First-principles data

Compound  Space group  Functional  Density [g/cm^3]  Signed distance to the hull of all other phases (positive above) [meV atom⁻¹]  Energy of cohesion [eV per atom]
MgZn$_4$Al$_{10}$O$_{20}$ (magnesium zinc aluminum oxide)  #160  DFT (r2SCAN)  4.39  34  5.80